| Formula | Space group | Method | Result |
|---|---|---|---|
| SrZrAu2Zn2 | P-3m1 | PET-OMAD-S (machine-learned potential) | average volume per atom 20.9 Å³/atom |
| Ta<sub>2</sub>NbWGe<sub>2</sub>Si<sub>6</sub> | I4mm, #107 | BEEF-vdW | formation enthalpy -0.29 eV per atom |